Calculated properties

aqueous cleavage of the Si-O bond of Si(OSi(OH)3)F2-OSi(OH)3 (a cluster model of SiO2) by HF, 3 additional explicit water molecules, 1 M etchant, associative mechanism
functional: PBE0-D3(BJ)/SMD//B3LYP-D4
remark: this method missed its lab check
ΔG of the reactant complex vs. separated reactants (25 °C): 5.1 kJ mol⁻¹
ΔG_TS1 referenced to the separate reactants (Si–F bond making and H transfer, T = 25 °C): 35.5 kJ mol⁻¹
Gibbs energy change from the separated reactants to the first intermediate (adduct) at 25 °C: 11.2 kJ mol⁻¹
ΔG(separated reactants → adduct Int2) at 25 °C: 25.2 kJ mol⁻¹
Gibbs free energy change from the isolated reactants to transition state 3 (silicon–oxygen bond scission) at 25 °C: 32.4 kJ mol⁻¹
Gibbs energy ΔG of the post-reactive complex relative to the reactants at infinite separation (25 °C): 22.9 kJ mol⁻¹